Within DFT (r2SCAN), the tungsten phosphide WP$_{2}$ [C2/m] is found to have an average W-site bond length (8 nearest neighbors) of 2.530 angstrom.